Simulation summary

| crystal | space group | functional | remark | highest Γ-point phonon frequency [cm-1] |
|---|---|---|---|---|
| ZnTlAlS4 | I-4, No. 82 | PBEsol | without LO-TO splitting | 430 |